Computed values

Task: estimate the r2SCAN result for Ag3Zn6GaB2O12 (I222).
Answer: energy of mixing from AgZn2BO4 and AgZn2GaO4 in the I-42m structure 9.303 meV/atom